Computed values

We ran r2SCAN+rVV10 on monoclinic ThCBr (space group C2/m) and found that its spin polarization P of the electric current (P < 0 for minority spin) is 0.0 %, its root mean square Fermi velocity is 4.46 10⁵ m/s, its lowest Drude plasma frequency in any crystal direction is 0.18 eV, its ρλ figure of merit is 26.3 10⁻¹⁶ Ω m², its ρλ along the best axis is 14.4 10⁻¹⁶ Ω m² and its max. eigenvalue of the ωp tensor is 3.91 eV.
When tetragonal Na5KTe3 (space group I-4m2) is calculated with r2SCAN+rVV10, the total magnetic moment per atom is 0.00 Bohr magnetons per atom.
We ran r2SCAN+rVV10, for the best-conducting or the mean polarisation on SrAgI (space group P-3m1) and found that its photon energy for an interband contribution of 1 to the imaginary permittivity (light polarized along the best-conducting direction or polarization-averaged) is 0.46 eV and its lowest plasmon energy (best-conducting or mean polarization) is 2.53 eV.
We ran HSE06 on orthorhombic LiGeON (space group Pca2_1) and found that its computed bandgap energy is 5.12 eV.
We ran r2SCAN on ScOF (space group Imma) and found that its total magnetic moment per atom is 0.00 Bohr magnetons per atom.
When K4ZrTe3Se (space group Pnma) is calculated with r2SCAN+rVV10, the ΔHf is -1.28 eV per atom.
When hexagonal MgLiSi (space group P-62m) is calculated with a learned potential, harmonic, on a structure that the potential relaxed and DFT didn't, the MLIP-predicted lowest ω_opt(Γ) (< 0 if imaginary) is 116 cm-1, the highest zone-centre mode wavenumber from an ML force field neglecting LO/TO splitting is 404 cm-1, the minimum phonon frequency over cell-doubling q-points with a machine-learned interatomic potential (negative values denote imaginary frequencies) is -242 cm-1, the wavenumber of the largest imaginary mode from a machine-learned force field (written as negative, 0 if absent) is -242 cm-1 and the maximum phonon frequency (machine-learning potential) is 416 cm-1.
When monoclinic Li3Br3Cl2O4 (space group C2) is calculated with r2SCAN+rVV10, the ΔHf is -0.79 eV per atom.
We ran PBEsol on trigonal Mg6CaB2 (space group P3m1) and found that its total magnetic moment per atom is 0.00 Bohr magnetons per atom.
When MnS (P63mc) is measured, the density is 3.248 g/cm³ (wurtzite). When MnS (phase not stated) is measured, the cohesive energy is 185 kcal/mol (four-coordinate structure). When gamma-MnS (space group P63mc) is calculated with r2SCAN+rVV10, the crystallographic density Dx is 3.43 g/cm3, the energy above the lowest-energy combination of other phases is 8 meV atom⁻¹ and the crystal binding energy relative to isolated atoms is 4.37 eV per atom.
We ran r2SCAN on rhombohedral ScBH (space group R-3m) and found that its phonon-limited resistivity along the most conductive direction at 300 K is 16.46 uOhm cm, its resistivity anisotropy ρ_max/ρ_min is 1.07, its phonon contribution to the resistivity at 77 K (Ziman formula, r2SCAN meta-GGA) is 0.87 uOhm cm, its phonon-limited temperature coefficient of resistivity α (r2SCAN, 300 K) is 0.494 % per K, its r2SCAN Drude scattering time τ at 300 K is 14.8 fs and its ħω_p (r²SCAN) is 4.39 eV.
We ran r2SCAN+rVV10 on tetragonal Bi5Hg2Li3Na2 (space group I4mm) and found that its solar absorptance αs (flat surface) is 23 %, its plasmonic figure of merit −ε′/ε″ at 633 nm is 2.07, its 633 nm reflectivity is 72 %, its T_vis (daylight, 10 nm thick film) is 47 % and its variation of reflectance R with polarisation at 633 nm is 58 points.
When NaHoIn8 (space group Amm2) is calculated with r2SCAN, the crystallographic density Dx is 7.29 g/cm3 and the N(EF) is 0.379 per eV per atom.
We ran PBEsol on hexagonal Al2HfB6 (space group P6/mmm) and found that its total magnetic moment per atom is 0.00 Bohr magnetons per atom.
Measurements on KMgCl3 (phase not stated) find a density of 2.2 g/cm³. We ran HSE06 on KMgCl3 (space group Pm-3m) and found that its computed direct gap Eg^dir is 6.21 eV, its crystallographic density Dx is 2.27 g/cm3 and its energy above the lowest-energy combination of other phases is 22 meV atom⁻¹.
We ran optB88-vdW on Hg2SCN (space group C2/m) and found that its ΔHf is 0.23 eV per atom.